First-principles data

r²SCAN-D4//ωB97X-D3(BJ) predicts that the gas-phase ion-pair formation e⁻ + InF3(py) → InF3⁻ + pyridine⁺ + e⁻ (py: pyridine) (remark: not checked against measurements) has a thermochemical threshold energy at 0 K of 7.86 eV. PBE0-D3(BJ)//ωB97X-D3(BJ) gives the gas-phase dissociative electron attachment e⁻ + n-C3F7OCF=CF2 → n-C3F7 + CF2CFO⁻ (parent molecule: perfluoro(propyl vinyl ether)) (remark: not checked against measurements) a thermochemical threshold energy at 0 K of 0.00 eV. B2GP-PLYP-D3(BJ)//ωB97X-D3(BJ) gives the electron-induced loss of a singly charged hydrogen cation from gas-phase SnH3Br leaving neutral SnH2Br and 2 free electrons (remark: not checked against measurements) a thermochemical threshold energy at 0 K of 16.62 eV. PBE0-D3(BJ)//ωB97X-D3(BJ) gives the gas-phase dissociative ionization e⁻ + TaH5 → TaH4 + H⁺ + 2 e⁻ (remark: not checked against measurements) a thermochemical threshold energy at 0 K of 16.23 eV. r²SCAN-D4//ωB97X-D3(BJ) predicts that the gas-phase ion-pair formation e⁻ + SiF3(OiPr) → SiF3⁻ + OiPr⁺ (rearranged) + e⁻ (remark: not checked against measurements) has a thermochemical threshold energy at 0 K of 8.68 eV. ωB97M-V//ωB97X-D3(BJ) predicts that the electron-impact fragmentation of CH3CF2CH3 gas into the positive ion CH3CF2⁺ and the negative ion CH3⁻ (parent molecule: 2,2-difluoropropane) (remark: not checked against measurements) has a thermochemical threshold energy at 0 K of 11.66 eV. ωB97M-V//ωB97X-D3(BJ) predicts that the gas-phase electron-impact dissociative ionization CF3OCF3 + e⁻ → CF3⁺ + CF3O + 2e⁻ (parent molecule: bis(trifluoromethyl) ether) has a thermochemical threshold energy at 0 K of 13.48 eV. PBE0-D3(BJ)//ωB97X-D3(BJ) gives the gas-phase dissociative electron attachment e⁻ + [AlMe2Cl]2 → AlMe2Cl⁻ + AlMe2Cl (remark: not checked against measurements) a thermochemical threshold energy at 0 K of 0.95 eV. r²SCAN-D4//ωB97X-D3(BJ) predicts that the gas-phase ion-pair formation e⁻ + CuCp2 → CuCp⁺ + Cp⁻ + e⁻ (remark: not checked against measurements) has a thermochemical threshold energy at 0 K of 8.10 eV. r²SCAN-D4//ωB97X-D3(BJ) predicts that the gas-phase dissociative electron attachment e⁻ + Ir(CO)(N2) → Ir(CO)⁻ + N2 (remark: not checked against measurements; includes a large, rough spin-orbit shift) has a thermochemical threshold energy at 0 K of 0.02 eV. ωB97M-V//ωB97X-D3(BJ) predicts that the gas-phase ion-pair formation e⁻ + SiMe3(O2CH) → SiMe2(O2CH)⁺ + CH3⁻ + e⁻ (remark: not checked against measurements) has a thermochemical threshold energy at 0 K of 9.55 eV. B2GP-PLYP-D3(BJ)//ωB97X-D3(BJ) predicts that the gas-phase dissociative electron attachment e⁻ + SiHEt → SiH⁻ + C2H5 (remark: not checked against measurements) has a thermochemical threshold energy at 0 K of 1.68 eV. r²SCAN-D4//ωB97X-D3(BJ) gives the gas-phase dissociative electron attachment e⁻ + GaMe2(NMe3) → GaMe2⁻ + NMe3 (remark: not checked against measurements) a thermochemical threshold energy at 0 K of -0.11 eV. r²SCAN-D4//ωB97X-D3(BJ) predicts that the gas-phase dissociative ionization e⁻ + ZrCl3(NH2) → ZrCl3 + NH2⁺ + 2 e⁻ (remark: not checked against measurements) has a thermochemical threshold energy at 0 K of 15.20 eV. B2GP-PLYP-D3(BJ)//ωB97X-D3(BJ) gives the gas-phase ion-pair formation e⁻ + APTES → CH3CH2OSi(CH2CH2)(OCH2CH3)2⁻ (rearranged) + CH2NH2⁺ + e⁻ (parent molecule: (3-aminopropyl)triethoxysilane) (remark: not checked against measurements) a thermochemical threshold energy at 0 K of 9.06 eV. CCSD(T)//ωB97X-D3(BJ) gives the electron-impact fragmentation of Y(SH)2 gas into the positive ion Y(SH)⁺ and the negative ion SH⁻ (remark: not checked against measurements) a thermochemical threshold energy at 0 K of 7.72 eV.